DFT results

| Crystal | Symmetry | System | Functional | Remark | Result |
|---|---|---|---|---|---|
| BaIrGe | No. 129 | (001) plane strained biaxially by +3%, remaining dimensions unchanged | HLE17 | - | calculated band gap 0.00 eV |
| K2Li2SnSe4 | No. 12 | - | HSE06 | - | calculated Eg^dir 1.160 eV |
| Fr2LiTl3Cl6 | Amm2 | - | PBEsol | without LO-TO splitting | top zone-centre optical mode 404 cm⁻¹ |
| GaB3Sb3As | No. 25 | - | r2SCAN | without LO-TO splitting | top zone-centre optical mode 609 cm⁻¹ |
| AuGeSeS2 | No. 12 | - | rVV10 | - | DOS near EF (about ±0.4 eV) 0.479 states/eV per atom; highest zone-center phonon frequency of the computed cell 348.9 cm⁻¹ |
| GeSiC2 | No. 160 | - | PBEsol+D3(BJ) | - | calculated band gap 0.33 eV |
| MgMnC2O6 | R-3 | - | PBEsol | without LO-TO splitting | top zone-centre optical mode 1422 cm⁻¹ |
| SrLuAgSe3 | No. 63 | - | HSE06 | - | calculated Eg^dir 2.450 eV |